Computed values

When PbZrO$_3$ (Amm2) is calculated with DFT-PBE, the computed minimum direct energy gap is 2.921 eV.
When In5AlSb2As4 (Pmm2) is calculated with DFT-r2SCAN, the ρ is 5.349 g/cm^3, the avg. NN distance r$_{NN}$ is 2.616 angstrom, the a-axis lattice constant is 4.383 angstrom, the lattice parameter b is 13.11 angstrom, the c is 6.181 angstrom and the average nearest-neighbor distance at the 4-coordinate Sb site is 2.779 angstrom.
We ran vdW-DF-C09 on InSb$_3$Se$_6$ (R3m) and found that its enthalpy of formation is -0.36 eV per atom.
When CdPb$_3$O$_4$ (P4mm) is calculated with PBE+D3(BJ) (remark: doubtful), the harmonic average of the effective mass of holes over crystal directions is 0.970 m_0.
We ran DFT-PBEsol on SnSiGe2 (P63mc) (-1.6% biaxial strain in the (0001) plane) and found that its perpendicular strain ε$_⊥$ along the (0001) normal is 0.689 %.
When In$_2$Sn$_5$ (C2/m) (uniaxial strain ε = +1% along [100]) is calculated with DFT-PBE, the near-Fermi-level density of states (DOS, window half-width ≈ 0.2 eV) is 0.510 states/eV per atom.
When HgZn$_2$SeTe$_2$ (P3m1) (+4.5% (10$\bar{1}$0) biaxial strain, out-of-plane dimension fixed) is calculated with DFT-r2SCAN, the strain energy per atom is 38.21 meV atom⁻¹ and the mean in-plane normal stress in the tension-positive convention is 4.238 GPa.
We ran SevenNet-l3i5+D3(BJ) (machine-learned potential) on B$_5$P$_2$As$_2$Sb (Imm2) and found that its Hill-averaged shear modulus G$_H$ is 71.73 GPa, its E$_{VRH}$ is 183.7 GPa, its VRH Poisson's ratio is 0.281, its empirically estimated Vickers hardness is 10.83 GPa, its longitudinal wave velocity of the polycrystalline aggregate is 6.995 km s⁻¹ and its aggregate shear-wave velocity V$_S$ is 3.864 km s⁻¹.
We ran DFT-PBEsol on InCu7O4 (C2/m) and found that its Hill-averaged shear modulus G$_H$ is 7.10 GPa, its E$_{VRH}$ is 20.77 GPa, its VRH Poisson's ratio is 0.462, its longitudinal wave velocity of the polycrystalline aggregate is 4.000 km s⁻¹ and its elastic Debye temperature θ$_D$ is 151.1 K.
We ran DFT (LDA) on SiGa (F-43m) and found that its enthalpy of formation is 0.31 eV per atom.
We ran DFT-r2SCAN on Pb$_4$SnS$_2$Te$_3$ (C2/m) and found that its computed minimum direct energy gap is 0.277 eV.
We ran SevenNet-l3i5 (machine-learned potential) on NiHfO$_3$ (R$\bar{3}$) and found that its minimum optical phonon frequency ω$_{min}$ at the Γ point (imaginary modes negative) is 110.1 cm⁻¹.
We ran PET-OMAD-S (machine-learned potential) on HfTaNb$_4$N$_6$ (Pm) (uniaxial strain ε = -1.2% along [010]) and found that its average volume per atom is 10.5 Å3/atom.
When Ta$_2$Mo$_3$CN$_4$ (P3m1) is calculated with DFT-PBE, the near-Fermi-level density of states (DOS, window half-width ≈ 0.2 eV) is 0.435 states/eV per atom.
We ran PET-OMat-S (machine-learned potential) on PtNiGeSi (Pmn2$_1$) (biaxially strained by +2.4% in the (001) plane) and found that its average volume per atom is 14.9 Å3/atom.
We ran SevenNet-0 (machine-learned potential) on LaYAl$_2$O$_6$ (P4/mmm) (remark: without LO-TO splitting) and found that its ω$_{max}$(Γ) is 784 cm⁻¹.
When an isolated sheet of GaS (constrained to the GaSe lattice) is calculated with PBE+D3 (remark: without LO-TO splitting), the ω$_{max}$(Γ) is 329 cm⁻¹.
When an isolated sheet of Sb$_2$SeTe$_2$ (both in-plane lattice constants changed by +1.2%) is calculated with DFT (LDA), the harmonic average of the effective mass of holes over crystal directions is 0.481 m_0.
We ran GW (G0W0@PBE) on Al$_3$BN$_4$ (P$\bar{4}$3m) and found that its computed bandgap energy is 4.63 eV.
We ran WC on Ga$_2$CS (P3m1) and found that its computed bandgap energy is 1.11 eV.
We ran DFT-HSE06 on HfZr2TiO8 (Cmm2) (-1.5% biaxial strain in the (001) plane) and found that its computed minimum direct energy gap is 4.335 eV.
We ran PET-MAD-S 1.6 (machine-learned potential) on ordered Ba$_{0.5}$Sr$_{0.5}$TiO$_3$ (R3m) (biaxially strained by -3% in the (0001) plane) and found that its average volume per atom is 11.9 Å3/atom.
When ordered Mg$_{0.25}$Zn$_{0.75}$O (P3m1) (biaxially strained by -3.6% in the (11$\bar{2}$0) plane) is calculated with AM05, the effective mass of electrons is 0.22 m_0.
When FeCoPtNi$_5$ (P4/mmm) is calculated with DFT-PBE, the average volume per atom is 11.7 Å3/atom.